{"formula": "clean monoclinic HfO2(-111) slab", "case": "O atom (bonded to C, and to Hf of the surface) of intact adsorbed acetone, coverage 0.76 × 10¹⁴ cm⁻²", "xc": "HSE06 ΔSCF on r2SCAN+rVV10 geometries", "remark": "not checked against measurements; a bond of the surface opens", "core-level O 1s binding-energy shift (relative to O bonded to C in gaseous acetone) [eV]": -2.00}
{"formula": "clean monoclinic ZrO2(-111) slab", "case": "O atom (bonded to H and C, and to Zr of the surface; donating an H bond to O) of intact adsorbed CF3COOH, coverage 0.75 × 10¹⁴ cm⁻²", "xc": "r2SCAN ΔSCF on r2SCAN+rVV10 geometries", "remark": "not checked against measurements; at best metastable, as a reacted form is lower; a bond of the surface opens", "core-level O 1s binding-energy shift (relative to O bonded to H and C in gaseous CF3COOH) [eV]": -3.43, "initial-state part of the O 1s shift (relative to O bonded to H and C in gaseous CF3COOH) [eV]": -1.14, "final-state (screening) part of the O 1s shift (relative to O bonded to H and C in gaseous CF3COOH) [eV]": -2.29}
{"formula": "bixbyite yttrium(III) oxide", "case": "Zr-Al pair (ZrY–AlY), charge -1, on the Y site with 6 O at 2.25 to 2.33 Å, atom: O with 1 Al at 1.86 Å, 1 Zr at 2.23 Å and 2 Y at 2.34 to 2.45 Å, 1.9 Å from the defect", "xc": "PBEsol ΔSCF on r2SCAN geometries", "remark": "such values missed their lab check", "core-level O 1s binding-energy shift (relative to the perfect crystal) [eV]": 0.11}
{"formula": "tetragonal strontium titanium oxide", "sg": "I4/mcm", "case": "Pd substituting for Ti (PdTi), charge 0, atom: O with 1 Ti at 1.94 Å, 1 Pd at 1.98 Å and 4 Sr at 2.65 to 2.86 Å, 2.0 Å from the defect", "xc": "r2SCAN ΔSCF", "remark": "such values missed their lab check", "core-level O 1s binding-energy shift (relative to the same site in the perfect crystal) [eV]": 0.28, "core-level O 1s binding-energy shift (relative to the mean over O's sites in the perfect crystal) [eV]": 0.27, "initial-state part of the O 1s shift (relative to the same site in the perfect crystal) [eV]": 0.48, "final-state (screening) part of the O 1s shift (relative to the same site in the perfect crystal) [eV]": -0.20}
{"formula": "amorphous Ta2O5 with 4.7 OH groups/nm²", "case": "O atom (in C2H6AlO; bonded to H and Al) of the adsorbed product of the step O-AlEt2* + H2O → O-AlEt(OH)* + C2H6 (earlier: AlEt3 monomer binds at O-H and loses Et as C2H6), coverage 0.79 × 10¹⁴ cm⁻²", "xc": "r2SCAN ΔSCF on r2SCAN+rVV10 geometries", "remark": "not checked against measurements; one small patch, and a learned potential made the glass; the surface is metastable, as it has a lower form; the product may have lower forms", "core-level O 1s binding-energy shift (relative to O bonded to 2 H in gaseous H2O) [eV]": -4.78, "initial-state part of the O 1s shift (relative to O bonded to 2 H in gaseous H2O) [eV]": -2.28, "final-state (screening) part of the O 1s shift (relative to O bonded to 2 H in gaseous H2O) [eV]": -2.50}
{"formula": "clean h-La2O3(0001) surface", "case": "O atom (in CHO2; bonded to C, and to 2 La of the surface) of reacted HCOOH (split into CHO2 (on La) and H (on O)), coverage 0.83 × 10¹⁴ cm⁻²", "xc": "HSE06 ΔSCF on r2SCAN+rVV10 geometries", "remark": "its lab check passed, but had no case like this; the substrate's O line converged slowly; other products may be lower; a little less sure, as it converged slowly", "core-level O 1s binding-energy shift (relative to the substrate's own line) [eV]": 3.20}
{"formula": "(001)Si/HfO2 structure", "case": "O atom (bonded to 3 Hf at 2.08 to 2.12 Å; 3.1 Å from the defect's centre; 2.4 Å into the amorphous HfO2 from the interface) at a Si dangling bond (backed by three Si) with added F (charge 0; 0.1 Å into the amorphous HfO2 from the interface) in a stack", "xc": "r2SCAN ΔSCF on HSE06 geometries", "remark": "atoms' shifts narrowly missed their lab check; one small model of the interface", "core-level O 1s binding-energy shift (relative to the mean line inside the amorphous HfO2 without the defect) [eV]": -0.10}
{"formula": "SiO2 on GaN(1-100)", "case": "O atom (bonded to 3 Si at 1.78 to 1.82 Å; 4.5 Å from the defect's centre; 5.6 Å into the amorphous SiO2 from the interface) at an O vacancy (charge +2; 4.3 Å into the amorphous SiO2 from the interface) in a stack", "xc": "PBEsol ΔSCF on HSE06 geometries", "remark": "atoms' shifts narrowly missed their lab check; one small model of the interface; not converged with the cell's size", "core-level O 1s binding-energy shift (relative to the same atom without the defect) [eV]": 2.81, "initial-state part of the O 1s shift (relative to the same atom without the defect) [eV]": 3.21}
{"formula": "amorphous mixed oxide of indium, gallium and zinc in the atomic proportions 1:1:2", "case": "O atom (neighbours Ga at 1.94 Å (which has 4 O), Zn at 2.00 Å (4 O), Zn at 2.02 Å (3 O), Zn at 2.04 Å (4 O); 2.5 Å from the defect) at an O vacancy (charge 0; the missing O was bonded to 2 In and 2 Zn; nearest metals Zn at 1.6 Å, In at 1.9 Å, In at 2.4 Å, Zn at 2.6 Å and Ga at 3.3 Å)", "xc": "LAK ΔSCF on r2SCAN geometries", "remark": "not checked against measurements; a learned potential made the glass", "core-level O 1s binding-energy shift (relative to its element's mean in the defect-free film) [eV]": 0.72}
{"formula": "monolayer MoS2 capped with amorphous HfO2", "case": "O atom (bonded to 5 Hf at 2.13 to 2.79 Å; 2.3 Å from the defect's centre; 6.1 Å into the amorphous HfO2 from the other interface) at an O vacancy (charge +2; 6.1 Å into the amorphous HfO2 from the interface) in a stack", "xc": "HSE06 ΔSCF on HSE06+D3(BJ) geometries", "remark": "atoms' shifts narrowly missed their lab check; one small model of the interface; includes a wider rearrangement of the stack", "core-level O 1s binding-energy shift (relative to the same atom without the defect) [eV]": 0.48}
{"formula": "a-Ga-Zn-O (cation ratio Ga:Zn = 1:5)", "case": "O atom (neighbours Ga at 1.83 Å (which has 4 O), Zn at 1.90 Å (4 O), Zn at 2.09 Å (3 O); 2.58 Å from the defect) at an O vacancy with one H 2.1 Å away (charge -1; as H on metal; the missing O was bonded to 1 Ga and 2 Zn; the metals nearest to the vacant site are Ga at 1.4 Å, Zn at 1.7 Å, Zn at 1.7 Å, Zn at 2.9 Å and Ga at 3.2 Å)", "xc": "HSE06 ΔSCF on r2SCAN geometries", "remark": "not checked against measurements; a learned potential made the glass; metals trap two of the electrons, and in HSE06 such forms are almost never as stable as charge +1; without the cell's charged background, about 0.2 eV higher per unit of positive charge", "core-level O 1s binding-energy shift (relative to its element's mean in the defect-free film) [eV]": -0.62}
{"formula": "amorphous mixed oxide of indium, gallium and zinc in the atomic proportions 5:1:3", "case": "O atom (neighbours Zn at 1.96 Å (which has 3 O), Zn at 2.05 Å (5 O), In at 2.13 Å (6 O), In at 2.28 Å (5 O); 2.53 Å from the defect) at an O vacancy with one H 3.0 Å away (charge -1; as H on metal; the missing O was bonded to 1 Ga and 2 Zn; the metals nearest to the vacant site are Ga at 1.6 Å, Zn at 1.7 Å, Zn at 2.0 Å, Zn at 3.0 Å and Zn at 3.2 Å)", "xc": "r2SCAN ΔSCF", "remark": "not checked against measurements; a learned potential made the glass; it may ionize in a larger cell; metals trap two of the electrons, and in HSE06 such forms are almost never as stable as charge +1; without the cell's charged background, about 0.2 eV higher per unit of positive charge", "core-level O 1s binding-energy shift (relative to its element's mean in the defect-free film) [eV]": -0.60}
{"formula": "a-In-Zn-O (cation ratio In:Zn = 1:5)", "case": "O atom (neighbours Zn at 1.95 Å (which has 4 O), Zn at 1.96 Å (4 O), Zn at 2.15 Å (4 O), In at 2.18 Å (6 O); 2.9 Å from the defect) at an O vacancy holding one H (charge +1; as H on metal; the missing O was bonded to 2 In and 2 Zn; nearest metals Zn at 2.0 Å, Zn at 2.0 Å, In at 2.2 Å, In at 2.9 Å and Zn at 3.2 Å)", "xc": "HSE06 ΔSCF on r2SCAN geometries", "remark": "not checked against measurements; a learned potential made the glass; without the cell's charged background, about 0.2 eV higher per unit of positive charge", "core-level O 1s binding-energy shift (relative to its element's mean in the defect-free film) [eV]": 0.04}
{"formula": "m-HfO2(001)/a-SiO2 heterostructure", "case": "O atom (bonded to 3 Si at 1.77 to 1.88 Å; 2.2 Å from the defect's centre; 2.6 Å into the amorphous SiO2 from the interface) at an O vacancy (charge +2; 4.6 Å into the amorphous SiO2 from the interface) in a stack", "xc": "r2SCAN ΔSCF on HSE06 geometries", "remark": "atoms' shifts narrowly missed their lab check; one small model of the interface; includes this model's interface dipole", "core-level O 1s binding-energy shift (relative to the mean line inside the monoclinic HfO2 without the defect) [eV]": 4.52}
{"formula": "orthorhombic Hf0.5Zr0.5O2(100) slab supported on non-crystalline Al2O3", "case": "O atom (bonded to 2 Al at 1.85 to 1.94 Å, 1 Hf at 2.32 Å and 1 Zr at 2.34 Å; 2.4 Å from the defect's centre; 0.3 Å into the amorphous Al2O3 from the interface) at an O vacancy (charge -1; spin moment 1 μB; at the interface) in a stack", "xc": "PBEsol ΔSCF on HSE06 geometries", "remark": "atoms' shifts narrowly missed their lab check; one small model of the interface; the alloy is an ordered stand-in; the mean of any spin-split line", "core-level O 1s binding-energy shift (relative to the same atom without the defect) [eV]": -0.20}
{"formula": "amorphous Al2O3 on an amorphous InGaZnO4 substrate", "case": "O atom (bonded to 3 Al at 1.80 to 1.90 Å; 2.8 Å from the defect's centre; 1.0 Å into the amorphous Al2O3 from the interface) at an O vacancy with added F (charge +1; 0.9 Å into the amorphous Al2O3 from the interface) in a stack", "xc": "PBEsol ΔSCF on HSE06 geometries", "remark": "atoms' shifts narrowly missed their lab check; one small model of the interface; includes a wider rearrangement of the stack; atoms move off their sites", "core-level O 1s binding-energy shift (relative to the mean line inside the amorphous Al2O3 without the defect) [eV]": 0.99, "initial-state part of the O 1s shift (relative to the mean line inside the amorphous Al2O3 without the defect) [eV]": 1.17, "final-state (screening) part of the O 1s shift (relative to the mean line inside the amorphous Al2O3 without the defect) [eV]": -0.18}
{"formula": "a-Al2O3/(-201) β-Ga2O3 heterostructure", "case": "O atom (bonded to 3 Al at 1.76 to 2.08 Å; 4.8 Å from the defect's centre; 3.5 Å into the amorphous Al2O3 from the other interface) at an O vacancy (charge 0; 5.4 Å into the amorphous Al2O3 from the interface) in a stack", "xc": "r2SCAN ΔSCF on HSE06 geometries", "remark": "atoms' shifts narrowly missed their lab check; one small model of the interface; the glass has partly ordered; includes this model's interface dipole", "core-level O 1s binding-energy shift (relative to the mean line inside the β-Ga2O3 without the defect) [eV]": -0.15}
{"formula": "a-InGaZnO4 obtained at a quenching rate of 3 K ps⁻¹", "case": "O atom (neighbours Ga at 1.86 Å (which has 4 O), Ga at 1.98 Å (6 O), In at 2.19 Å (6 O); 2.5 Å from the defect) at interstitial H (charge -1; as H on metal; nearest metals In at 1.8 Å, Zn at 2.5 Å, Ga at 2.9 Å, In at 3.1 Å and Ga at 3.1 Å)", "xc": "HSE06 ΔSCF on r2SCAN geometries", "remark": "not checked against measurements; a learned potential made the glass; usually not the lowest form at this charge; includes a lasting rearrangement of the glass; without the cell's charged background, about 0.2 eV higher per unit of positive charge", "core-level O 1s binding-energy shift (relative to its element's mean in the defect-free film) [eV]": -0.45}
{"formula": "a-Ga-Zn-O (cation ratio Ga:Zn = 1:1)", "case": "O atom (neighbours Ga at 1.83 Å (which has 4 O), Ga at 1.84 Å (4 O), Ga at 1.93 Å (4 O); 3.35 Å from the defect) at an O vacancy holding one H (charge +1; as H on metal; the missing O was bonded to 1 Ga and 2 Zn; nearest metals Zn at 1.7 Å, Zn at 2.0 Å, Ga at 2.9 Å, Ga at 3.0 Å and Ga at 3.4 Å)", "xc": "HSE06 ΔSCF on r2SCAN geometries", "remark": "not checked against measurements; a learned potential made the glass; without the cell's charged background, about 0.2 eV higher per unit of positive charge", "core-level O 1s binding-energy shift (relative to its element's mean in the defect-free film) [eV]": 0.62}
{"formula": "a-In-Zn-O (cation ratio In:Zn = 5:1)", "case": "O atom (neighbours Zn at 2.00 Å (which has 4 O), In at 2.10 Å (6 O), In at 2.12 Å (5 O); 3.22 Å from the defect) at an O vacancy holding one H (charge +1; as H on metal; the missing O was bonded to 3 In and 1 Zn; nearest metals In at 2.1 Å, In at 2.2 Å, In at 2.6 Å, Zn at 3.3 Å and In at 3.4 Å)", "xc": "r2SCAN ΔSCF", "remark": "not checked against measurements; a learned potential made the glass; without the cell's charged background, about 0.2 eV higher per unit of positive charge", "core-level O 1s binding-energy shift (relative to its element's mean in the defect-free film) [eV]": 0.00}
{"formula": "bare (010) β-Ga2O3", "case": "O atom (bonded to C, and to Ga of the surface) of intact adsorbed acetylacetone (enol), coverage 0.73 × 10¹⁴ cm⁻²", "xc": "HSE06 ΔSCF on r2SCAN+rVV10 geometries", "remark": "not checked against measurements; the surface is metastable, as it has a lower form; at best metastable, as a reacted form is lower; a bond of the surface opens", "core-level O 1s binding-energy shift (relative to O bonded to C in gaseous Hacac) [eV]": 0.57}
{"formula": "(001)Ge/Al2O3 structure", "case": "O atom (bonded to 3 Al at 1.70 to 1.87 Å; 2.5 Å from the defect's centre; 3.1 Å into the amorphous Al2O3 from the interface) at an O vacancy (charge 0; 3.5 Å into the amorphous Al2O3 from the interface) in a stack", "xc": "HSE06 ΔSCF", "remark": "atoms' shifts narrowly missed their lab check; one small model of the interface", "core-level O 1s binding-energy shift (relative to the same atom without the defect) [eV]": 0.40}
{"formula": "a-In-Ga-O (cation ratio In:Ga = 1:2)", "case": "O atom (neighbours Ga at 1.81 Å (which has 4 O), In at 2.08 Å (5 O), In at 2.26 Å (5 O); 2.54 Å from the defect) at an O vacancy (charge 0; the missing O was bonded to 2 In and 1 Ga; nearest metals Ga at 1.5 Å, In at 1.8 Å, In at 2.3 Å, Ga at 3.4 Å and Ga at 3.4 Å)", "xc": "LAK ΔSCF on r2SCAN geometries", "remark": "not checked against measurements; a learned potential made the glass", "core-level O 1s binding-energy shift (relative to its element's mean in the defect-free film) [eV]": -0.48}
{"formula": "amorphous SiO2 on amorphous InGaZnO4 (model 2)", "case": "O atom (bonded to 2 Si at 1.64 to 1.65 Å with an angle of 113°; 3.2 Å from the defect's centre; 5.2 Å into the amorphous SiO2 from the interface) at an O vacancy with added H (charge +1; 5.7 Å into the amorphous SiO2 from the interface) in a stack", "xc": "PBEsol ΔSCF on HSE06 geometries", "remark": "atoms' shifts narrowly missed their lab check; one small model of the interface", "core-level O 1s binding-energy shift (relative to the same atom without the defect) [eV]": 0.73, "initial-state part of the O 1s shift (relative to the same atom without the defect) [eV]": 0.76, "final-state (screening) part of the O 1s shift (relative to the same atom without the defect) [eV]": -0.03}